Calculated properties

thermally activated ALD of HfSi on the (210) plane of HfSi terminated by silicon (cell edges a > c > b), dosing HfCl4 and then Si2H6, doses: 10 Pa for 2 s then 100 Pa for 10 s, with 5 s purges by a mean-field microkinetic model on RPBE//rev-vdW-DF2 (worse than guessing on published processes) (remark: this model missed its lab check; no growth of HfSi; that may be false, as this functional puts deposition too far uphill) → net Hf growth per cycle (400 °C) 0.00 atoms/nm², net Si growth per cycle (400 °C) 0.00 atoms/nm²